Simulation summary

## Cs2Cr2O7 (space group C2/c)
r²SCAN shifted to the HSE06 gap results
refractive index at 589 nm (at 32° from a): 1.87
refractive index at 589 nm (along b): 1.91
refractive index at 589 nm (at 31° from c): 1.95
experiment: refractive index 1.95 (at 589 nm, monoclinic crystal)